First-principles data

With DD-PBE0 on HSE06 geometries, we obtain for O in an interstitial position adjacent to an O-for-N substitution in β-trisilicon tetranitride (P6_3/m) (charge 0, spin 1/2, on the N site with 3 Si at a mean 1.73 Å, about Cs symmetry, nucleus: N with 3 Si at 1.77 Å, 2.22 Å from the atom with the most spin) an isotropic ¹⁴N hyperfine coupling a of 20.5 MHz, an axial ¹⁴N hyperfine coupling b (A∥ = a + 2b) of 15.7 MHz, a quadrupole coupling eQVzz/h of ¹⁴N of -0.59 MHz and a net spin on the atom (in its Voronoi cell) of 0.282 electrons.